DFT results

compound & space group & case & measured & theory & remark & result \\
\hline
Na6OTe2 & P-3m1 & - & - & MACE-MPA-0 (machine-learned potential) & - & formation energy from the elements -1.05 eV/atom \\
Ti6NO & R-3 & C substituting for O, 1 in 4 & - & HSE06 & - & D(E) averaged from about 0.4 eV below to about 0.4 eV above EF 0.416 states/eV per atom \\
NbMoPt4(110) slab & Pmmm & t_film = 9.1 Å & - & TASK & - & work function φ 4.80 eV \\
GaAl4As5(100) slab & I-4m2 & t_film = 6.0 Å & - & r2SCAN & - & specific surface energy 0.88 J/m^2 \\
CaSn2S5 & Pmmn & two-dimensional crystal, 3-layer & - & HISS & - & calculated bandgap energy 2.78 eV \\
Lu2CCl2 & R-3m & two-dimensional crystal, layer count 1 & - & r2SCAN & - & calculated min. direct gap 1.401 eV \\
Ti2GeO6 & P42/mnm & Bi substituting for Ti, 1 in 8 & - & r2SCAN & - & substitution energy 8.04 eV \\
Ca2Pt2Ga & P-1 & Al_Ga center, 1 of 6 replaced & - & AM05 & doubtful: it includes the strain energy of another functional's geometry & substitution energy -0.11 eV \\
CuFeCo4Se8 & I-4m2 & neutral Se vacancy (next to 3 Co and 1 Cu), 28-atom cell, from the pure elements & - & r2SCAN & not the ground state & E_f 2.45 eV \\
MgPb3Sn2Se6 & P3m1 & - & - & HSE06 & - & calculated largest gap near EF 0.304 eV; calculated occupied-unoccupied gap 0.304 eV \\
zinc-blende ZnSe & F-43m & Ag_Zn center, 1 of 16 replaced & - & HSE06 & - & substitution energy 2.55 eV \\
hexagonal YGaO3 & P6_3cm & Se_O center (site 3 of 4), 1 of 18 replaced & - & LDA & doubtful: it includes the strain energy of another functional's geometry & substitution energy 5.01 eV \\
CaH4SeO6 & C2/c & V_H⁰ center (site 1 of 2), vs. pure elements, 24 atoms/cell & - & MACE-MPA-0 (machine-learned potential) & - & E_f 3.27 eV \\
Ca2HfO4 & Pbam & Zr_Hf center, 1 of 4 replaced & - & PET-OMat-S (machine-learned potential) & - & substitution energy 0.38 eV \\
SrSnF6 & Fm-3m & - & - & LDA & - & calculated bandgap energy 5.61 eV \\
CoPS (cobalt phosphosulphide) & Pca2_1 & (100)-oriented surface, t_film = 10.7 Å & - & PBEsol & - & ionization potential 5.10 eV \\
NaLaTl2I6 & R3 & - & - & PET-OMat-S (machine-learned potential) & - & VRH shear modulus G 3.92 GPa; aggregate Young's modulus Y (VRH) 10.55 GPa; elastic stiffness constant C11 17.22 GPa; elastic stiffness constant C12 10.21 GPa; elastic stiffness constant C13 8.64 GPa; elastic stiffness constant C33 13.39 GPa \\
MnFe2PtNi2(110) slab & P4mm & t_film = 7.4 Å & - & PBEsol & not the ground state & specific surface energy 2.36 J/m^2 \\
La3SiN3O2 & Fmm2 & F_O center (14-fold site), 1 of 8 replaced & - & LDA & doubtful & net spin magnetisation per cell 0.002 μB; maximum site-projected spin moment 0.000 μB \\
Ag3AsO4 (trisilver arsenate) & R3c & - & Ag3AsO4 (P-43n): formation enthalpy -634.6 kJ/mol & optB88-vdW & - & formation energy from the elements -0.69 eV/atom \\
Ir5Pt & Cmmm & - & - & SevenNet-0 (machine-learned potential) & - & formation energy from the elements 0.03 eV/atom \\
Ti5Mo3Al4N4 & P3m1 & Ga_Al center (site 3 of 4), with 25% gallium & - & WC & - & D(E) averaged from about 0.4 eV below to about 0.4 eV above EF 0.552 states/eV per atom \\
B20 PdAl & - & Co_Pd center, 1 of 16 replaced & - & PBEsol & - & D(E) averaged from about 0.4 eV below to about 0.4 eV above EF 0.336 states/eV per atom \\
Ag5Cu2 & R-3m & - & - & r2SCAN & - & cell volume per atom 15.7 A^3/atom \\